First-principles data

BLYP run on monoclinic Pt-In compound Pt3In [C2/m, monoclinic], neutral H interstitial defect (H_i), 32-atom cell, In-rich growth conditions (remark: doubtful: it includes the strain energy of another functional's geometry) finished: formation energy = 0.75 eV